DFT results

monoclinic ZnN₆ (P2₁/c, #14), (100) biaxial strain, ε = +1.5%; r2SCAN+D3(BJ); longest Zn bond length in the first coordination shell 2.034 Å
orthorhombic Hf₃Rh₆Zn₂Ga (Immm, #71), 15 GPa; r²SCAN; longest Zn bond length in the first coordination shell 2.649 Å; ΔV/V0 -6.211 %
HgZnS2 (Pna21), +2% biaxial strain in the (001) plane; HSE; longest Zn bond length in the first coordination shell 2.389 Å; perpendicular strain ε⊥ along the (001) normal -1.385 %
orthorhombic zinc germanium dinitride; r²SCAN; longest Zn bond length in the first coordination shell 2.045 Å
alpha-zinc pyrovanadate, uniaxial strain ∥ [001]: -1.5%; r²SCAN; longest Zn bond length in the first coordination shell 2.079 Å; average strain perpendicular to the loading direction 0.471 %
monoclinic RbLiZnS₂ (C2/c, #15), (100) biaxial strain, ε = +1.5%; r²SCAN; longest Zn bond length in the first coordination shell 2.387 Å; perpendicular strain ε⊥ along the (100) normal -1.515 %
CaCdZn2S4 (Amm2), -0.75% uniaxial strain along [100]; r²SCAN; longest Zn bond length in the first coordination shell 2.408 Å; average strain perpendicular to the loading direction 0.223 %
triclinic Cd₄Zn₂Se₂Te₃S (P1, #1); HSE; longest Zn bond length in the first coordination shell 2.690 Å
orthorhombic Zn₃Cd₂In₂S₈ (F222, #22), (001) biaxial strain, ε = -2.4%; HSE; longest Zn bond length in the first coordination shell 2.426 Å; perpendicular strain ε⊥ along the (001) normal 2.729 %
orthorhombic MgCdZn₄Se₂Te₄ (C222, #21); r²SCAN; longest Zn bond length in the first coordination shell 2.635 Å
BaZnO2 (Cmcm), -1% biaxial strain in the (010) plane; r²SCAN; longest Zn bond length in the first coordination shell 1.999 Å; perpendicular strain ε⊥ along the (010) normal 0.748 %
monoclinic ordered ZnS₀.₆Te₀.₄ (C2, #5), uniaxial strain ∥ [010]: -3%; HSE; longest Zn bond length in the first coordination shell 2.633 Å; average strain perpendicular to the loading direction 1.114 %
ZnAsS3 (C2/m), +0.5% biaxial strain in the (001) plane; HSE06+D3; longest Zn bond length in the first coordination shell 2.589 Å; perpendicular strain ε⊥ along the (001) normal -0.205 %
orthorhombic ordered Mg₀.₅Zn₀.₅S₀.₅Se₀.₅ (Pmm2, #25), (001) biaxial strain, ε = +1%; r²SCAN; longest Zn bond length in the first coordination shell 2.460 Å; perpendicular strain ε⊥ along the (001) normal -1.309 %
triclinic HfScAu₈Zn₂ (P1̄, #2), 4.5 GPa; r²SCAN; longest Zn bond length in the first coordination shell 3.289 Å; ΔV/V0 -2.986 %
monoclinic Hg₃Zn₃Se₄Te₂ (Cm, #8), 1.5 GPa; r²SCAN; longest Zn bond length in the first coordination shell 2.636 Å; ΔV/V0 -2.704 %
monoclinic Zn₆S₅Te (Cm, #8), uniaxial strain ∥ [010]: -1%; HSE; longest Zn bond length in the first coordination shell 2.595 Å; average strain perpendicular to the loading direction 0.282 %